Computed values

Li5HF4 (R-3m), +3% biaxial strain in the (0001) plane, other dimensions held; PBEsol; εs 12
bismuth triselenide (P2₁/m, No. 11), -1.5% equibiaxial strain in (100); r2SCAN; εs 52 [expt.: unstrained Bi2Se3 (Sb2Te3 type): static permittivity 100 (single crystal, in the basal plane, 298 K, from two-oscillator fit, far-infrared reflectivity)]
AlInS₄Zn (I4̄, No. 82); PBEsol; εs 9
AuGaSe2 (P42/m); PBEsol; εs 7
CaLi₂Na₂P₂ (R3̄m, No. 166), under uniaxial strain of -2.4% in the [11̄00] direction, other dimensions fixed; r2SCAN; εs 13
barium hexafluoronickelate(IV) (R3̄m, No. 166); r2SCAN; εs 8
21R-SiC (R3m), +3.6% uniaxial strain along [1-100]; r2SCAN; εs 10 [expt.: unstrained SiC (alpha, wurtzite, P63mc): static permittivity 10.2 (300 K)]
Mg2Sc3AlO8 (R-3m); PBEsol; εs 13